Formula; System; Functional; Remark; Result
gaseous GeH2(NCMe); name: (acetonitrile)dihydridogermanium; r²SCAN-D4//ωB97X-D3(BJ); not checked against measurements; "vertical ionization potential 7.65 eV; adiabatic IP 7.00 eV; electron affinity (adiabatic, anion in loosely held pieces) 0.97 eV; VDE (anion optimizes to a loose complex of fragments) 1.78 eV"
a-InGaZnO (In:Ga:Zn = 4:1:1); "In atom (neighbours O at 2.03, 2.10, 2.14, 2.24 and 2.35 Å; nearest metal In at 2.83 Å; 2.26 Å from the defect) at an O vacancy (charge +1; the missing O was bonded to 3 In; nearest metals In at 1.8 Å, In at 2.3 Å, In at 2.7 Å, In at 3.8 Å and In at 3.9 Å)"; DFT (r2SCAN); "a learned potential made the glass; it may ionize in a larger cell; this form is never the stable one in HSE06"; "site-projected s spin magnetisation (PAW sphere) 0.040 electrons; spin-up minus spin-down p occupancy of the atom's PAW sphere 0.026 electrons; spin-up minus spin-down d occupation in the atom's PAW sphere 0.007 electrons"
a-InGaZnO4; "Zn atom (neighbours O at 1.93, 1.96 and 1.98 Å; H at 1.80 Å; nearest metal Zn at 2.71 Å; 1.8 Å from the defect) at an O vacancy holding one H (charge +1; as H on metal; the missing O was bonded to 1 In, 1 Ga and 2 Zn; nearest metals Zn at 2.1 Å, Ga at 2.1 Å, In at 2.1 Å, Zn at 2.3 Å and Zn at 3.3 Å)"; HSE06 ΔSCF on r²SCAN geometries; "not checked against measurements; a learned potential made the glass; without the cell's charged background, about 0.2 eV higher per unit of positive charge"; Zn 2p binding energy relative to the average for zinc in the defect-free film 0.09 eV
transition state in the aqueous cleavage of the Al-O bond of [Al(OH)3-OSi(OH)3]⁻ (a cluster model of a silicate of Al) by acid hydrolysis with H3O⁺; "3 further explicit waters, etchant at 1 mol/L, hydrolysis; at this point: Al-O breaks"; ωB97M-V/SMD//B3LYP-D4; -; "Al–O(leaving group) Wiberg bond index 0.10; q_IAO(central Al) 1.53 e; IAO charge q(O) of the leaving atom -0.88 e"